At the rev-vdW-DF2 level, the band of the antisymmetric Si-Cl stretch of Cl bonded to Si (3 modes per cell) at the reacting site after the step O-SiMe3* + Si2Cl6 → O-Si(SiCl3)Cl2* + SiMe3Cl (earlier: SiMe3(NMe2) binds at O-H and loses NMe2 as HNMe2; SiCl3 = trichlorosilyl) on α-cristobalite SiO2(101) slab bearing 4.9 single silanols (≡Si-OH) per square nanometer of surface (slab model with a cell area of 1.6 nm²) (remark: not checked against measurements; the product may have lower forms) shows an infrared intensity (per cell, field normal to the surface) of 79 km/mol.